Computed values

gaseous c-C3F6, name: hexafluorocyclopropane by r2SCAN-D4//ωB97X-D3(BJ) (remark: not checked against measurements) => IE_ad (rearranged cation structure) 9.54 eV, anion VDE 1.99 eV
gaseous NCl3, name: nitrogen trichloride by CCSD(T)//ωB97X-D3(BJ) (remark: not checked against measurements) => adiabatic IP 9.69 eV, EA_v 0.92 eV, adiabatic electron affinity (anion strongly elongated) 2.30 eV, VDE at the anion's greatly elongated equilibrium geometry 3.58 eV
gaseous CCl2BrI, name: bromodichloroiodomethane by ωB97M-V//ωB97X-D3(BJ) (remark: the ion is at best metastable) => adiabatic IP 9.59 eV
gaseous In(OiPr)2, name: diisopropoxoindium by B2GP-PLYP-D3(BJ)//ωB97X-D3(BJ) (remark: not checked against measurements; the ion is at best metastable) => adiabatic IP 6.86 eV
gaseous B(NCO)3, name: tris(isocyanato)borane by PBE0-D3(BJ)//ωB97X-D3(BJ) (remark: not checked against measurements) => adiabatic IP 10.66 eV, adiabatic electron affinity 0.76 eV, anion VDE 1.56 eV
gaseous CoCp(C2H4)2, name: (cyclopentadienyl)bis(ethylene)cobalt by PBE0-D3(BJ)//ωB97X-D3(BJ) (remark: not checked against measurements; the double hybrid and the other functionals disagree) => adiabatic IP 6.36 eV, adiabatic electron affinity 0.46 eV, anion VDE 0.91 eV
gaseous NH2I, name: iodoamine by CCSD(T)//ωB97X-D3(BJ) (remark: not checked against measurements) => adiabatic IP 8.96 eV, EA_v 0.07 eV, adiabatic electron affinity (AEA) with the anion as a loose complex of fragments 1.48 eV, vertical photodetachment energy of the anion (loosely associated fragments) 3.32 eV
gaseous CH3CH2CH2CH2CH2CH2CH2CH2S by ωB97M-V//ωB97X-D3(BJ) (remark: not checked against measurements) => IE_ad (rearranged cation structure) 6.54 eV
gaseous AlH2(NEtMe), name: (ethylmethylamido)dihydridoaluminium by B2GP-PLYP-D3(BJ)//ωB97X-D3(BJ) (remark: not checked against measurements) => adiabatic IP 8.01 eV
gaseous SiBrI, name: bromoiodosilylene by r2SCAN-D4//ωB97X-D3(BJ) => adiabatic IP 8.71 eV
gaseous ZnCl(C2H4), name: chloro(ethylene)zinc by ωB97M-V//ωB97X-D3(BJ) (remark: not checked against measurements) => adiabatic IP 6.76 eV
gaseous W(iPr)F5, name: pentafluoro(isopropyl)tungsten by B2GP-PLYP-D3(BJ)//ωB97X-D3(BJ) (remark: not checked against measurements; DFT may falsely share the charge between the ion's pieces) => adiabatic ionization potential (cation consists of loosely bound fragments) 8.79 eV
gaseous InF(dmp), name: (3-dimethylaminopropyl)fluoroindium by ωB97M-V//ωB97X-D3(BJ) (remark: not checked against measurements) => adiabatic IP 5.97 eV
gaseous Ir, name: iridium atom by ωB97M-V//ωB97X-D3(BJ) (remark: not checked against measurements; a ground state's spin is unsure) => adiabatic IP 8.86 eV
gaseous SFCl, name: chlorofluorosulfur by CCSD(T)//ωB97X-D3(BJ) => adiabatic IP 9.71 eV, adiabatic electron affinity 1.77 eV
gaseous WO(OMe), name: methoxooxotungsten by CCSD(T)//ωB97X-D3(BJ) (remark: not checked against measurements; a ground state's spin is unsure) => adiabatic IP 7.73 eV, adiabatic electron affinity 1.44 eV, anion VDE 1.50 eV